First-principles data

With DFT-r2SCAN, we obtain for the (110) surface plane of La2Ni2In [P4/mbm, No. 127] (outermost layer La, subsurface 2 In) a vacuum work function of 3.01 eV. With DFT-r2SCAN, we obtain for the (001) surface plane of Ga2Al3O8 [C2/m, No. 12] (outermost layer Ga, subsurface 4 O) a vacuum work function of 8.77 eV.